r2SCAN+rVV10 run on vacuum-separated Hf0.5Zr0.5O2 (100) slab containing 6 cation planes and constructed from the non-centrosymmetric orthorhombic structure (space group Pca2_1), polarization along c, layer-ordered Hf/Zr, 1×2 surface cell, clean faces, 1 Mg on Hf sites and 1 O vacancy per 51 Å², dopants in the surface cation layer on the side whose vacuum level was lower in the undoped film (remark: not checked against measurements) finished: ΔE_sol for host + rock-salt MgO → Mg-doped host + monoclinic HfO2 = 0.204 eV per Mg, dopant-induced change in the vacuum energy difference across the slab (surface with higher E_vac before doping minus the opposite surface) = 0.08 eV